Computed values

## m-HfO2, hydrogen interstitial defect paired with a substitutional scandium impurity at the hafnium site, charge -1, spin 1/2, about C1 symmetry, nucleus: Sc with 7 O at 2.10 to 2.23 Å and 1 H at 2.38 Å, part of the defect, 4.14 Å from the atom with the most spin
PBEsol on HSE06 geometries results
remark: not checked against measurements; this charge is never the stable one
quadrupole coupling eQVzz/h of ⁴⁵Sc: 5.65 MHz

## monoclinic ZrO2 (P21/c), Cl on O's site next to Sc on Zr's site, charge +1, spin 1/2, on the O site with 3 Zr at a mean 2.09 Å, about C1 symmetry, nucleus: Sc with 6 O at 2.01 to 2.30 Å and 1 Cl at 2.41 Å, part of the defect, 2.3 Å from the atom with the most spin
PBEsol on HSE06 geometries results
remark: not checked against measurements; this charge is never the stable one; the sign means little, as η is near 1
quadrupole coupling eQVzz/h of ⁴⁵Sc: 17.2 MHz

## wurtzite AlN, substitutional scandium impurity at the aluminum site paired with a substitutional lithium impurity at the aluminum site, charge -1, spin 1/2, about Cs symmetry, nucleus: Sc with 5 N at 2.03 to 2.78 Å, part of the defect, 2.05 Å from the atom with the most spin
r²SCAN on HSE06 geometries results
remark: not checked against measurements
quadrupole coupling eQVzz/h of ⁴⁵Sc: -20.7 MHz

## 4H-SiC (P63mc, No. 186), substitutional scandium impurity at the silicon site paired with a substitutional boron impurity at the silicon site, 4H polytype, charge -1, spin 1/2, on the hexagonal site of Si and the quasi-cubic site of Si, about Cs symmetry, nucleus: Sc with 5 C at 2.09 to 2.81 Å, part of the defect, 2.15 Å from the atom with the most spin
DD-PBE0 on HSE06 geometries results
remark: not checked against measurements
quadrupole coupling eQVzz/h of ⁴⁵Sc: 14.4 MHz